Task: estimate the HSEsol result for AuKS$_3$ [C2/c, #15] (remark: without LO-TO splitting).
Answer: highest phonon wavenumber at q = 0 (without LO–TO splitting) 465 cm^-1

Task: estimate the HSE06 hybrid DFT result for Nb$_3$Ta$_4$W [P4/mmm, #123].
Answer: N(E) within ~0.2 eV of E$_F$ 1.068 states/eV per atom

Task: estimate the DFT-LDA result for CaF$_2$ (calcium fluoride) [Pnma, #62].
Answer: min. optical phonon freq. at Γ (imag. as negative) 91.59 cm^-1

When ZrS2 (P-3m1) is measured, the band gap is 1.82 eV.
Task: estimate the HSE06+D3 result for ZrS$_2$ (zirconium disulfide) [P6$_3$mc, #186].
Answer: computed band gap E$_g$ 1.9 eV